Calculations on a (023)-oriented Y4PtS2 surface (space group Cmcm) with r²SCAN yield a surface energy γ of 0.99 J/m².